First-principles data

Within r²SCAN+D3(BJ), beta-ZrSi (uniaxial [001] strain of -1%) is found to have a density of states within about 0.2 eV of the Fermi level of 0.248 states/eV per atom, a mean Fermi velocity of 5.265 10⁵ m/s, an energy relative to the unstrained cell of 1.122 meV/atom and a uniaxial stress, positive in tension of -2.107 GPa.
Within r²SCAN+rVV10, Cr4AgZnTe8 [F-43m, no. 216] is found to have a volume of 26.3 Å³ per atom.